Simulation summary

We ran PET-OMat-S+D3(BJ) (machine-learned potential) on ordered Mg0.2Cd0.2Zn0.6O [R3m] (remark: without LO-TO splitting) and found that its ω_max(Γ) is 621 cm-1.
When Nb2Au [I4/mcm] is calculated with PET-OMat-S (machine-learned potential) (remark: without LO-TO splitting), the ω_max(Γ) is 248 cm-1.
When SnSeS4 [P2/m] is calculated with rVV10 (remark: without LO-TO splitting), the ω_max(Γ) is 321 cm-1.
When NbV3C4 [Pmm2] is calculated with PBEsol (remark: without LO-TO splitting), the ω_max(Γ) is 699 cm-1.
When B3AlP2Sb2 [P3m1] is calculated with HSE06 (remark: without LO-TO splitting), the ω_max(Γ) is 717 cm-1.
We ran PBEsol on ordered CuSn0.5Ge0.5Te2 [I-42m] (remark: without LO-TO splitting) and found that its ω_max(Γ) is 184 cm-1.
We ran HSE06 on Ti2Ru3P2 [R3m] (remark: without LO-TO splitting) and found that its ω_max(Γ) is 346 cm-1.
When HfInSn [Cmcm] is calculated with r2SCAN (remark: without LO-TO splitting), the ω_max(Γ) is 180 cm-1.